Computed values

tetragonal HgAl₂SiAs₄ (space group I4̄2m, No. 121) / a fit to the RPA's screening (on r²SCAN's bands) / screening parameter μ: 1.19 Å⁻¹